molybdenum triboride in R-3m / RPA@r2SCAN / E_form -0.3 eV/atom
Li2GeSTe2 in P3m1 / HSE06 / E_form -0.5 eV/atom
BSi2As in I-42d / MACE-MPA-0 (machine-learned potential) / E_form 0.1 eV/atom
In5Sn in Cmmm / MACE-MPA-0 (machine-learned potential) (remark: doubtful: it relaxed to a cell whose proportions differ from the given one's by over 8%) / E_form 0.0 eV/atom
AlAsS4 in I-4 / PBEsol / E_form -0.4 eV/atom
magnesium sulfate in I-4 / HSE06 / E_form -2.1 eV/atom [expt.: MgSO4 (Cmcm): formation enthalpy -1284.9 kJ/mol (298 K)]
GaAl5N3As3 in P3m1 / HSE06 (remark: doubtful: it includes the strain energy of another functional's geometry) / E_form -0.5 eV/atom
Be-Nb compound Be2Nb in P6/mmm / MS-B86bl / E_form -0.2 eV/atom [expt.: Be2Nb (Fd-3m): formation enthalpy -61.09 kJ/mol (298.15 K)]
magnesium sesquicarbide in C2/m / RPA@r2SCAN / E_form 0.1 eV/atom [expt.: Mg2C3 (Pnnm): formation enthalpy 79.5 kJ/mol (298 K)]
HfNb2CN2 in Immm / GAM / E_form -0.5 eV/atom
La2Cd4Zn2GaSn in C222 / LAK (remark: doubtful: it includes the strain energy of another functional's geometry) / E_form -0.3 eV/atom
Zr2Sn3S7Se3 in P3m1 / LDA (remark: doubtful: it includes the strain energy of another functional's geometry) / E_form -0.9 eV/atom